Calculated properties

formula  space group  case  functional  remark  result
UPtIn  P-62m, No. 189  +4.5% biaxial strain in the (10-10) plane  MS0  -  DOS within ~0.2 eV of EF 1.207 states/eV per atom; spin polarisation in the vicinity of the Fermi level 54.01 %; max. atomic spin moment ms 2.397 Bohr magnetons
VWZr₂C₄  R-3m, No. 166  -  N12  -  DOS within ~0.2 eV of EF 0.378 states/eV per atom
CsDyS₂  R-3m, No. 166  -  PBEsol  -  DOS within ~0.2 eV of EF 1.489 states/eV per atom; average Fermi velocity 0.430 10⁵ m/s; spin polarisation in the vicinity of the Fermi level -100 %; max. atomic spin moment ms 4.820 Bohr magnetons
FePt6Ni  P4/mmm  -2% biaxial strain in the (001) plane  PBEsol+SOC  -  DOS within ~0.2 eV of EF 1.172 states/eV per atom; max. atomic spin moment ms 3.058 Bohr magnetons; largest orbital moment magnitude on any atom 0.084 Bohr magnetons
Nb₄InGaC₂  P-6m2, No. 187  -0.8% biaxial strain in the (0001) plane  r²SCAN  -  DOS within ~0.2 eV of EF 0.425 states/eV per atom; E_strain 1.758 meV/atom; avg. in-plane stress (+ = tension) -2.340 GPa
ordered In₀.₅Ga₀.₅Sb  P4/mmm, No. 123  +1% uniaxial strain along [110]  PBEsol  -  DOS within ~0.2 eV of EF 0.567 states/eV per atom; average Fermi velocity 8.840 10⁵ m/s
FeMn₃Ni₃  R3m, No. 160  +0.8% uniaxial strain along [0001]  LDA  -  DOS within ~0.2 eV of EF 1.525 states/eV per atom
Lu₂Pt₂In  P4/mbm, No. 127  on the lattice of Y2Pt2In  r²SCAN  doubtful  DOS within ~0.2 eV of EF 0.520 states/eV per atom